Calculated properties

crystal; space group; method; result
NiRhCm2O6; P2_1/c, #14; r²SCAN+U; computed band gap in the presence of spin-orbit coupling 0.00 eV
Ba3H2As4O14; C2/c, #15; DFT-r2SCAN; "nearest-neighbour H–O distance 1.00 angstrom; nearest-neighbour As–O distance 1.65 angstrom; nearest-neighbour Ba–O distance 2.66 angstrom"
CuInSnSe4; Imma; r²SCAN+rVV10; "rate of change of the band gap with pressure 31.0 meV/GPa; computed band gap volume deformation potential -2.12 eV; computed V(∂Eg^dir/∂V) -2.64 eV; K 68.5 GPa"
Zn5Pd2; P4/mbm, #127; DFT-r2SCAN; volume 15 Å^3/atom